Computed values

formula  case  functional  remark  result
dried a-SiO2 slab with a free OH coverage of 1.4 nm⁻² and strained Si exposed at the surface  surface O atom (bonded to Si, and to Hf of the adsorbate; 0.1 Å above the adsorbate-free surface's top heavy atom) beside reacted HfCp2Me2 (split into C11H13Hf (on O) and CH3 (on Si)), surface coverage 0.69 nm⁻²  r2SCAN+rVV10  one small patch, and a learned potential made the glass; the surface is metastable, as it has a lower form; other products may be lower  d(O–Si) 1.59 angstrom; oxygen–hafnium bond distance to the adsorbate 1.96 angstrom
Si0.5Ge0.5(100) surface with OH bound to the Si atom and H to the Ge atom of each dimer, on alternating sides of the row  surface O atom (bonded to Si, and to Si of the adsorbate; 0.1 Å above the adsorbate-free surface's top heavy atom) beside the adsorbed product of the step O-H* + SiMe3(NMe2) → O-SiMe3* + HNMe2, surface coverage 0.82 nm⁻²  r2SCAN+rVV10  one random arrangement of the alloy; the product may have lower forms  d(O–Si) 1.63 angstrom; oxygen–silicon bond distance to the adsorbate 1.65 angstrom